formula	symmetry	case	method	remark	result
clean α-Al2O3(0001)	-	C atom (in C5H5; bonded to H and 2 C; one of 4 alike) of reacted ZrCp(NMe2)3 (split into C6H18N3Zr (on Al and O) and C5H5 (on Al)), adsorbed at an areal density of 0.73/nm²	PBEsol ΔSCF on r²SCAN+rVV10 geometries	its lab check passed, but had no case like this; other products may be lower	core-level C 1s binding energy (from the vacuum level of the adsorbate-free surface, calibrated to one measured line) 288.24 eV
gas-phase abstraction TaH3Cp2 + H → TaH2Cp2 + H2	-	-	PW6B95-D3(BJ)//ωB97X-D3(BJ)	the same calculation in ωB97M-V missed its lab check on transition metals' reaction enthalpies; strong spin-orbit coupling is left out	reaction enthalpy at 298 K -167.9 kJ/mol
the reaction SiICH2CHCH2* → SiCH2CHCH2* + I* on Si-terminated MnP-type RhSi(011) (axes b < a < c)	-	-	optB88-vdW//rev-vdW-DF2	not checked against measurements	reaction energy (each species adsorbed separately) -0.01 eV
m-HfO2	-	Co-for-Hf substitution (Co_Hf), net spin moment: 4 μB for charge +1, 5 μB for charge 0, metastable defect configuration for charge +1	HSE06 hybrid DFT	the same atoms are lower as another defect; may be a broken-symmetry spin state; such values missed their lab check	effective phonon energy (charge +1, along the +1/0 configuration coordinate) 24 meV; relaxation energy (charge 0, from the geometry of charge +1) 1.22 eV; Huang Rhys factor (charge 0, from the geometry of charge +1) 37; effective phonon energy (charge 0, along the +1/0 configuration coordinate) 28 meV; emission width at 0 K (electron capture at charge +1) 0.53 eV
O vacancy with added H near the amorphous Al2O3/amorphous InGaZnO4 interface	-	in the amorphous InGaZnO4, 0.7 Å away from interface 2	r2SCAN meta-GGA	one site in one model; a lower structure may be missing; the passivant doesn't stay bonded at the defect; an unsure charge correction; includes a wider rearrangement of the stack; not checked against measurements	binding energy (positive if bound) relative to interstitial H 4.7 Å into the amorphous InGaZnO4 (Fermi level at the VBM of amorphous InGaZnO4) -0.19 eV; binding energy (positive if bound) relative to interstitial H 4.7 Å into the amorphous InGaZnO4 (Fermi level at mid-gap of amorphous InGaZnO4) -0.19 eV; binding energy (positive if bound) relative to interstitial H 4.7 Å into the amorphous InGaZnO4 (Fermi level at the CBM of amorphous InGaZnO4) -0.19 eV
Ni-decorated Σ5 (210)[001] symmetric tilt GB in face-centred cubic Rh	-	substitutional at Rh site, 3.1 solute atoms/nm²	r²SCAN + Landauer transport	this method missed its lab check on pure metals' clean boundaries; what a magnetic solute adds depends strongly on the functional; the functionals differ on the solute's moment; may not be converged	specific resistance added to the clean boundary's 0.109 fΩ m²; specific resistance 0.417 fΩ m²; mean electron reflection probability 49.6 %; Landauer conductance per area 1.188 ×10¹⁵ S/m²
gas-phase ion-pair formation e⁻ + Nb(vinyl)F4 → NbF4⁻ + C2H3⁺ + e⁻	-	-	ωB97M-V//ωB97X-D3(BJ)	not checked against measurements; far from the other functionals	thermochemical threshold energy at 0 K 9.46 eV
an interstitial O2 molecule in amorphous InGaZnO4 of low density (5.24 g/cm³)	-	at a site beside a void where it rests at charge 0 as a triplet O2 molecule, with O bonded to no metal, and O bonded to no metal	HSE06 hybrid DFT	a learned potential made the glass; not checked against measurements, and a related check on crystals missed; one site in one model; includes a lasting rearrangement of the glass	transition level below conduction band (0/-2) 0.41 eV; transition level below conduction band (0/-1) 0.60 eV; transition level below conduction band (-1/-2) 0.23 eV
Si(110) bearing one H per top Si atom, following adsorption of 4.8 H per nm²	-	surface unit cell of 1.25 nm²	r²SCAN+rVV10	a rebuilt layer, which a real surface needn't reach	mean Bader charge before the modification (surface Si bonded to 1 H of the added atoms) 0.22 e; mean Bader charge after the modification (surface Si bonded to 1 H of the added atoms) 0.90 e; mean length of the intact back bonds to Si before the modification (surface Si bonded to 1 H of the added atoms) 2.351 Å; mean length of the intact back bonds to Si after the modification (surface Si bonded to 1 H of the added atoms) 2.345 Å
beta1-NiZn	P4/mmm	r2SCAN structure	PBEsol + Boltzmann transport with a constant relaxation time	the same calculation in r2SCAN missed its lab check on Hall coefficients for a constant mean free path; so anisotropic that a polycrystal's value can lie far from the mean	ordinary weak-field Hall coefficient at 295 K (negative if electron-like) (field along a) -0.126 ×10⁻¹⁰ m³/C; ordinary weak-field Hall coefficient at 295 K (negative if electron-like) (field along c) 1.22 ×10⁻¹⁰ m³/C; ordinary weak-field Hall coefficient at 295 K (negative if electron-like) (averaged over directions) 0.322 ×10⁻¹⁰ m³/C
second transition state in the aqueous cleavage of the Si-O bond of Si(OSiH3)2F-OSiH3 (a cluster model of SiO2) by HF with acetic acid	-	3 further explicit waters, etchant at 1 mol/L, its parts already together, associative path; at this point: H transfer	ωB97M-V/SMD//B3LYP-D4	-	Si-O Wiberg bond order (bond to the leaving group) 0.44; intrinsic atomic orbital charge on the central Si 1.96 e; intrinsic atomic orbital charge on the leaving O -0.90 e
the gas-phase dissociative ionization e⁻ + AlH3(CO) → AlH3 + CO⁺ + 2 e⁻	-	-	PBE0-D3(BJ)//ωB97X-D3(BJ)	not checked against measurements	thermochemical threshold energy at 0 K 14.50 eV
gaseous SnMe2Et	-	name: ethyldimethyltin	PBE0-D3(BJ)//ωB97X-D3(BJ)	not checked against measurements	vertical ionization energy 7.07 eV; adiabatic ionization energy 6.22 eV; vertical electron affinity 0.85 eV; adiabatic electron affinity 1.49 eV; anion vertical detachment energy 1.88 eV
h-BN-like AlN with 50% Cr substitution on the cation sublattice, layers constrained to be planar	-	0 GPa, Al24Cr24N48 quasirandom supercell, single configuration	HSE06 on r²SCAN+rVV10 geometries	this method missed its lab check; a structure has almost no gap, so the k-mesh may be too coarse	calculated band gap (counting any defect levels) 1.03 eV
gas-phase dissociation Rh(acac)(C4H6)⁺ → Rh(C4H6) + acac⁺ (rearranged)	-	acac: acetylacetonato, ligand: butadiene	ωB97M-V//ωB97X-D3(BJ)	not checked against measurements	dissociation energy at 0 K 5.34 eV
bare Ru(0001) surface relative to amorphous SiO2 with 4.1 OH nm⁻²	-	initial uptake of bis(2,4-dimethylpentadienyl)ruthenium after the inhibitor acetylacetone (enol) (100 Pa; a full layer wherever it stays), at 10 Pa precursor	transition-state theory on optB88-vdW//r²SCAN+rVV10 (no better than guessing on published processes)	r2SCAN+rVV10 missed its lab check on sticking probabilities; first steps on ideal surfaces, not a film's selectivity; one patch of a glass that a learned potential made; the limits are for a further step that takes 1 s or no time; the slab has a lower form; this approach missed its lab check on selectivity; uptake on Ru(0001) may be too high; uptake on SiO2 is rough	lower limit of log10 of the uptake rate on Ru(0001) over that on SiO2 (150 °C) -6.8; upper limit of log10 of the uptake rate on Ru(0001) over that on SiO2 (150 °C) -0.8
bond scission in a free Zn(O2CH) molecule yielding Zn and O2CH	-	-	PBE0-D3(BJ)//ωB97X-D3(BJ)	not checked against measurements	bond dissociation energy at 0 K 2.09 eV
MoCl5⁻ + AsH3⁺ ion-pair channel of gas-phase MoCl5(AsH3) under electron impact	-	-	ωB97M-V//ωB97X-D3(BJ)	not checked against measurements; far from the other functionals	thermochemical threshold energy at 0 K 5.73 eV
bare anatase TiO2(101)	-	etch step *Ti + *OH + HF(g) → *Ti-F + H2O(g) (HF turning OH into H2O; once the site has reacted with 1 HF), 1.16 nm² cell	r²SCAN+rVV10	not checked against measurements	adsorption energy before reaction (negative if bound) -0.84 eV; reaction energy (from the separated reactants to the separated products) -0.14 eV; reaction energy (from the separated reactants to the adsorbed products, before desorption) -1.01 eV
SiO2	P3121	α-quartz structure	r2SCAN meta-GGA	-	lattice constant a 4.915 Å; lattice constant c 5.412 Å
single V atom on freestanding pristine monolayer WSe2 in the 1H phase	-	-	r²SCAN+rVV10	this method missed its lab check; the top is a crossing of two electronic states	energy relative to the free atom (at the transition state for passing through) -0.13 eV; energy relative to bulk V (at the transition state for passing through) 4.78 eV
a free-standing (011) film of 8 cation layers cut from polar orthorhombic (Pca21) ZrO2	-	polar axis c, 1×2 cell, with 1 × (F⁻ added on the positive face and O replaced by F on the negative face) per 76 Å² cell	PBEsol on r²SCAN+rVV10 geometries	not checked against measurements; includes the effect of the field from its faces' net charge; it may have no barrier to the lower form; rough, as the bare film leaves this phase; only metastable	energy change from the bare film (per pair of charges put on the faces, taking up HF and giving off H2O, negative if favorable) -0.192 eV
NbC	Fm-3m	Ru migration by the vacancy mechanism, on C's site, paired with a vacancy of C, rich limits set by the pure elements or spontaneous vacancies, ignoring other compounds	optB86b-vdW on r²SCAN geometries	the same calculation in r2SCAN missed its lab check; diffusion in real samples may be far faster	activation energy of diffusion with equilibrium vacancies (Nb-rich) 2.39 eV; activation energy of diffusion with equilibrium vacancies (C-rich) 2.52 eV
gaseous TiCl4(OH2)⁻	-	doublet, anion of: aquatetrachlorotitanium	ωB97X-D3(BJ)	-	Hirshfeld charge on the Ti atom 0.23 e; least positive Hirshfeld charge on one Cl atom -0.35 e; most positive Hirshfeld charge on one Cl atom -0.30 e; Hirshfeld charge on the aqua ligand 0.08 e; Hirshfeld spin population on the Ti atom 0.91; lowest Hirshfeld spin population on one Cl atom 0.00